First-principles data

reaction Rh(CH3C(O)CHC(CH2)O)(acac)2* → Rh(acac)2* + CH3C(O)CHC(CH2)O* on Rh(111) precovered with 23.5 B per nm², 1.57 nm² cell, acac: acetylacetonate / optB88-vdW//rev-vdW-DF2 (remark: this method puts whole depositions too far uphill; the surface itself rearranges; the layer rearranges into a lower form than its reference; the layer rearranges into a higher form than its reference, and a lower one may exist; the layer has a lower arrangement that the search missed; the search may have missed a lower arrangement of the layer) / energy of reaction with all species adsorbed separately -2.83 eV
4H-silicon carbide, ruthenium interstitial (Ru_i), 4H polytype, charge -1, spin 1/2, about C1 symmetry, nucleus: C with 3 Si at 1.76 to 1.95 Å and 1 Ru at 2.00 Å, 2.0 Å from the atom with the most spin / DFT-HSE06 / A(¹³C) principal value (smallest in magnitude) 5.60 MHz / A(¹³C) principal value (second largest in magnitude) 5.78 MHz / principal ¹³C hyperfine coupling constant of largest magnitude 88.5 MHz / core-polarization contribution to the ¹³C isotropic hyperfine coupling constant -31.9 MHz
wurtzite AlN in P63mc, Zn on Al's site next to Zr on Al's site, in its lowest form at each charge / DFT-HSE06 (remark: not checked against measurements) / V_rel (q = -1, EF = VBM) 13.3 Å3 / Ω_rel for q = -1 with EF at the conduction-band minimum 6.3 Å3 / strain derivative of the defect formation energy, dE_f/dε, for biaxial tension in the (001) plane, q = -1, EF at the VBM -471 meV/% / strain sensitivity of the defect formation energy under [100] uniaxial tensile stress, signed minimum over orientations (q = -1, Fermi level at VBM) -173 meV/% / upper limit over orientations of the formation energy vs. tensile strain slope, uniaxial stress along [100], charge -1, Fermi energy at the valence band edge -156 meV/%
2H-MoSe2 (P63/mmc) with Cl on 6.25% of the Se sites (2.0×10²¹ cm⁻³), bulk layered crystal, periodic array of neutral dopants, at the undoped r2SCAN+rVV10 lattice, site symmetry 3m, no spin-orbit coupling / LAK on r2SCAN+rVV10 geometries (remark: not checked against measurements; another form is close in energy, and other methods may prefer it; its carriers are neither clearly free nor bound) / calculated average majority-spin in-gap impurity band energy relative to the VBM 0.84 eV / calculated lower edge of the majority-spin in-gap impurity band relative to the VBM 0.49 eV / calculated upper edge of the majority-spin impurity band in the gap, measured from the valence band maximum 1.26 eV / majority-spin in-gap impurity band (IB) filling factor 84 % / Cl site-projected character of the majority-spin impurity band (IB) within the bandgap 6 % / fraction of the majority-spin in-gap impurity band localized on the nearest neighbors of Cl 81 %
clean TiN(100) slab, C atom (bonded to H, 2 C and Co) of intact adsorbed CoCp(CO)2, coverage 0.86 per nm² / PBEsol ΔSCF on r2SCAN+rVV10 geometries (remark: not checked against measurements; partly dissociated, with a bond stretched by over 18%) / core-level C 1s binding-energy shift (relative to C bonded to H, 2 C and Co in gaseous CoCp(CO)2, after adding the adsorbate-free surface's work function) -3.57 eV
the reaction Ru(C2H5)Cp(CO)2* → Ru(cyclo[CCHCHCHCH])(C2H5)(CO)2* + H* on Ru(0001) precovered with 3.1 C2H5 per nm², 1.59 nm² cell / RPBE//rev-vdW-DF2 (remark: any barrier to entering the layer is left out) / saddle-point energy with respect to the gaseous reactant 1.13 eV
elementary step HI* → H* + I* on the (110) surface of RhAl terminated by both Al and Rh, pre-covered with 4.9 I per nm², 1.01 nm² cell / rev-vdW-DF2 (remark: this method missed its lab check on clean surfaces' barriers; a lower path, on which other bonds change too, may exist; it binds differently on the clean surface; the clean surface's value is doubtful) / ΔETS relative to the clean surface (gas-phase reference for both) 0.70 eV
interstitial O near the interface of orthorhombic Hf0.5Zr0.5O2(100) on amorphous Al2O3, 4.4 Å into the amorphous Al2O3 from interface 1, bonded to 3 Al at charge 0, bonded to 3 Al at charge -2 / DFT-HSE06 (remark: one site in one model; a charge may be bound only by the small cell; its depth differs with its charge; this method missed its lab check) / isotropic 17O hyperfine splitting constant of the atom bearing the most spin density, in the -1 charge state -49.5 MHz
NiSi (nickel monosilicide) in Pnma, free-standing (010) nanofilm (thickness 1.17 nm), 7 atomic layers, with 3.5 Cl atoms/nm² adsorbed in an ordered layer on the top face / DFT-r2SCAN / relaxed interlayer spacing d_1,2 (layers numbered from the top) 1.517 angstrom / relaxed interlayer spacing d_2,3 (layers numbered from the top) 1.660 angstrom / relaxed interlayer spacing d_3,4 (layers numbered from the top) 1.660 angstrom
reaction Ir(C2H4)2Cp(g) + 11/8 O2(g) → Ir(s) + 3/4 CpH(g) + 2 C2H4(g) + 5/4 CO2(g) + 1/4 H2O(g) / CCSD(T) with measured sublimation enthalpies / ΔHr at 298 K -5.76 eV
a single Sb adatom at an A step (with a square microfacet) of Ni(111) / r2SCAN+rVV10 (remark: not checked against measurements) / E_ads(step foot) relative to the gas-phase atom (negative = exothermic) -4.961 eV
a-SiO2 surface with an areal OH density of 4.1 × 10¹⁴ cm⁻², reaction O-H* + O-Al(NMe2)2* → (O)2Al(NMe2)* + HNMe2 (later ligand exchange; following O-H* + Al(NMe2)3 → O-Al(NMe2)2* + HNMe2; the grafted Al is bonded to one O and one OH of the surface), 1.45 nm² cell / r2SCAN+rVV10 (remark: one patch of a glass that a learned potential made; charges from the smooth valence density) / net Bader charge of the reacting O at the TS -1.53 e / net Bader charge of the reacting H at the TS 0.57 e / net Bader charge of the reacting Al at the TS 2.45 e / net Bader charge of the reacting N at the TS -1.43 e
amorphous GeO2, one N2 molecule, at one cell's lowest site, centred 3.41 Å from the nearest atom of the undisturbed glass, closest contact N to O 3.13 Å, at rest / r2SCAN+rVV10 (remark: a learned potential made the glass) / net Bader charge on the molecule 0.00 e / bond length of the molecule 1.112 angstrom / max. glass-atom displacement 0.03 angstrom / glass strain energy 0.00 eV
OsSi (osmium monosilicide) in Pm-3m, free-standing wire, 0.97 nm across and running along [110],, 24 atoms per repeat, as Os12Si12 / RPBE on rescaled r2SCAN geometries (remark: not checked against measurements) / formation energy per atom relative to the parent bulk crystal at 0 K 0.712 eV atom⁻¹ / (E − E_bulk)/A at 0 K (A the nominal surface area) 2.13 J m-2
gaseous SiF3(iPr-amd), name: (N,N'-diisopropylacetamidinato)trifluorosilane / PBE0-D3(BJ)//ωB97X-D3(BJ) (remark: not checked against measurements; the ion is at best metastable) / vertical detachment energy (VDE) of the anion 1.39 eV
an SnS-type monolayer of Sn2SeTe (Sn and Se above, Sn and Te below), relaxed from a polar start / DFT (LDA) (remark: not checked against measurements) / effective charge per metal atom averaged over the polar displacement 5.9 e
HfN (hafnium nitride) in Fm-3m, Ca impurity, rich limits set by the pure elements or spontaneous vacancies, ignoring other compounds / optB86b-vdW on r2SCAN geometries (remark: the same calculation in r2SCAN missed its lab check) / activation energy for Hf-vacancy-mediated diffusion at equilibrium under Hf-rich conditions, referenced to the most stable site 6.42 eV / activation energy for Hf-vacancy-mediated diffusion at equilibrium under N-rich conditions, referenced to the most stable site 4.76 eV
aminated monoclinic HfO2(001), with 3.8 bridging NH2 and 3.8 bridging OH per nm², surface Hf atom (bonded to 6 O and N, and to F of the adsorbate; 1.4 Å below the adsorbate-free surface's top heavy atom) beside reacted XeF2 (split into Xe (with no bond to the surface) and 2 × F (on Hf)), coverage 0.95 per nm² / r2SCAN ΔSCF on r2SCAN+rVV10 geometries (remark: its lab check passed, but had no case like this; the surface is metastable, as it has a lower form; its calibration, in a metal, may not carry over; other products may be lower; less sure for a transition metal in a compound) / binding energy Eb of the hafnium 4f7/2 level with respect to the vacuum level of the surface without adsorbates (calibrated to one measured line) 21.02 eV
α-molybdenum trioxide, tungsten interstitial (W_i), with the pure elements as reservoirs / r2SCAN+rVV10 with HSE06 band edges (remark: a lower state may be missing; an unsure finite-size correction; not checked against measurements) / ΔHf (EF = E_VBM + Eg/2) -4.21 eV / most stable charge state with the Fermi level at midgap 5 e
polar orthorhombic (Pca21) HfO2 with Ba on 6.25% of the cation sites and compensating vacancies on 3.12% of the O sites, (111) film at -2% biaxial strain, one quasi-random Hf30Ba2O62 cell, single domain, axis 1 the long one and 3 along the polarization as counted from fluorite / r2SCAN+rVV10 (remark: not checked against measurements) / piezoelectric modulus d33,f of a laterally clamped film along the surface normal -7.56 pm/V
reaction Al(Me-amd)(C2H5)* → Al(C2H5)* + Me-amd* on Al/Cu-terminated θ-CuAl2(101), Me-amd: N,N'-dimethylacetamidinate / r2SCAN+rVV10//rev-vdW-DF2 (remark: this method puts whole depositions too far uphill) / energy of reaction with all species adsorbed separately 0.34 eV
hexagonal lanthanum oxide, zirconium–nitrogen defect pair (Zr_La–N_O), charge +1, spin 1/2, on the O site with 6 La at a mean 2.73 Å, about C1 symmetry / DFT-HSE06 (remark: this charge is never the stable one) / N↑ − N↓ summed over all La atoms 0.05 electrons / N↑ − N↓ summed over all N atoms 0.85 electrons / N↑ − N↓ summed over all O atoms 0.11 electrons / N↑ − N↓ summed over all Zr atoms -0.01 electrons
CHN(CH)CH2CH2N* → CHN(CH)CH2CHN* + H* on Co/Si-terminated CoSi2(110) / harmonic transition-state theory on rev-vdW-DF2 (remark: this method missed its lab check on barriers) / log10 k_fwd (s⁻¹) at 200 °C -0.5 / log10 k_fwd (s⁻¹) at 300 °C 1.9 / log10 k_fwd (s⁻¹) at 400 °C 3.5 / common logarithm of the rate constant of the back reaction in s⁻¹ per site, at 300 °C and unit coverages 8.9
complex formation in water (SO4²⁻ + [La(H2O)9]³⁺ ⇌ [La(SO4)(H2O)8]⁺ + H2O), ligand, in any protonation state: sulfate / ωB97M-V/SMD//B3LYP-D4 with 12 explicit outer waters (remark: this method missed its lab check; the method's mean absolute error on like measurements is 2.5 log units) / log stability constant (log₁₀ K) at 25 °C 3.9 / standard reaction Gibbs energy at 25 °C -22.5 kJ/mol
LiNbO3 in R3c, LiNbO3-type structure, in biaxial tension in (11-20), equal strains in the plane, free along its normal / DFT-r2SCAN (remark: past the first instability in r2SCAN) / mean in-plane Cauchy stress at a biaxial strain of 8% 12.2 GPa / mean in-plane Cauchy stress at a biaxial strain of 10% 12.9 GPa / mean in-plane Cauchy stress at a biaxial strain of 12% 13.3 GPa / mean in-plane Cauchy stress at a biaxial strain of 13.3% 13.5 GPa / mean in-plane Cauchy stress at a biaxial strain of 14% 13.4 GPa / mean in-plane Cauchy stress at a biaxial strain of 15% 13.0 GPa
short-circuited Pt(001)/BaTiO3(001)/Pt(001) capacitor with a tetragonal P4mm film, 17 cation planes thick, ending in BaO, fcc Pt strained to fit the film, abrupt single-domain model, with Pb in place of all the outermost cations at its top interface, polarized toward the top interface, at the interface that the polarization points away from / r2SCAN+rVV10 (remark: not checked against measurements) / interfacial O–Pt contact density (O in the film, Pt in the electrode) 6.4 per nm² / length of the shortest contact between oxygen in the film and platinum in the electrode 2.11 angstrom / mean contact distance d(O_film–Pt_electrode) 2.11 angstrom / interfacial Ba–Pt contact density (Ba in the film, Pt in the electrode) 31.8 per nm² / length of the shortest contact between barium in the film and platinum in the electrode 2.89 angstrom / mean contact distance d(Ba_film–Pt_electrode) 3.54 angstrom
aqueous conversion of [Y(HSO4)(H2O)8]²⁺ (tricapped trigonal prismatic, singlet, ligand bound by 1 sulfuryl O, protonated at sulfuryl O) to [Y(HSO4)(H2O)7]²⁺ (dodecahedral, singlet, ligand bound by 1 sulfuryl O, protonated at sulfuryl O), balanced by liquid water; ligand, in any protonation state: sulfate / ωB97M-V/SMD//B3LYP-D4 with no outer waters (remark: not checked against measurements) / standard Gibbs energy change at 25 °C -14.9 kJ/mol
arsenic dangling bond (backed by two gallium atoms and one indium atom) with added fluorine near the interface of In0.5Ga0.5As(110) with Al2O3, 0.6 Å into the In0.5Ga0.5As from interface 1, the upper (110) face of In0.5Ga0.5As against Al2O3 / DFT-HSE06 (remark: one site in one model; the defect moves or rebonds away from this site; the site was built around H, so may be tight; a lower structure may be missing; the passivant doesn't stay bonded at the defect; its depth differs with its charge; not checked against measurements) / binding energy of F (positive for bound) referenced to the F interstitial 8.0 Å deep in In0.5Ga0.5As, EF at midgap of In0.5Ga0.5As 1.87 eV / ΔEb (positive if bound) with respect to F_i 8.0 Å deep in the In0.5Ga0.5As, EF = E_CBM(In0.5Ga0.5As) 1.87 eV
In-Zn-O in the amorphous phase (In:Zn at. ratio 2:1), Zn atom (with a share of the trapped electrons; neighbours O at 1.97, 2.07 and 2.14 Å; nearest metal In at 2.60 Å; 1.72 Å from the defect) at an O vacancy (charge 0; the missing O was bonded to 1 In and 2 Zn; nearest metals Zn at 1.7 Å, In at 1.8 Å, Zn at 2.4 Å, In at 3.5 Å and In at 3.5 Å) / HSE06 on r2SCAN geometries (remark: such values missed their lab check; a learned potential made the glass; includes a lasting rearrangement of the glass) / C_Q(⁶⁷Zn) 23.5 MHz / asymmetry parameter η of the electric field gradient tensor 0.72
Ga-Zn-O in the amorphous phase (Ga:Zn at. ratio 5:1), O atom (bonded to 3 Ga and 1 Zn; to 2 Ga and 1 Zn without the defect; 3.84 Å from the defect) at interstitial H (charge +1; as a hydroxyl; nearest metals Ga at 2.3 Å, Ga at 2.4 Å, Ga at 2.7 Å, Ga at 2.9 Å and Ga at 3.0 Å) / HSE06 on r2SCAN geometries (remark: such values missed their lab check; a learned potential made the glass) / ¹⁷O quadrupole coupling constant (C_Q) 3.91 MHz
GaAs (gallium arsenide), hydrogen–nitrogen defect pair (H_i–N_As), charge 0, C3v symmetry, local vibrational mode: the highest of 4, mainly a stretch of N-H / DFT-r2SCAN / KE(defect H)/KE(mode) 0.93 / KE(defect N)/KE(mode) 0.07 / angle of the mode eigenvector to a ⟨111⟩ axis at the defect's hydrogen atom 0 deg
gaseous SnCl3(OiPr), name: trichloro(isopropoxo)tin / binary-encounter-Bethe (BEB) theory on G0W0 levels//ωB97X-D3(BJ) (remark: not checked against measurements) / electron-impact total ionization cross section (TICS) at 12 eV 0.130 Å² / electron-impact total ionization cross section (TICS) at 15 eV 2.50 Å² / electron-impact total ionization cross section (TICS) at 20 eV 8.02 Å² / electron-impact total ionization cross section (TICS) at 30 eV 15.8 Å² / electron-impact total ionization cross section (TICS) at 50 eV 22.1 Å² / electron-impact total ionization cross section (TICS) at 70 eV 23.3 Å²